DFT results

Q: What does r2SCAN give for a Zn atom (neighbours O at 1.84, 1.86, 2.07 and 2.13 Å; nearest metal Zn at 3.13 Å; 2.41 Å from the defect) at interstitial H (charge +1; as a hydroxyl; nearest metals Zn at 2.4 Å, Zn at 2.5 Å, In at 2.7 Å, Ga at 3.5 Å and In at 3.6 Å) in a-InGaZnO$_{4}$ (low density, 5.24 g/cc) (remark: not checked against measurements; a learned potential made the glass; without the cell's charged background, about 0.2 eV higher per unit of positive charge; with the core hole its sign may differ)?
A: The initial-state Zn 1s binding-energy shift (relative to its element's mean in the defect-free film) is -0.09 eV and the initial-state Zn 1s binding-energy shift (relative to the same atom without the defect) is 0.78 eV.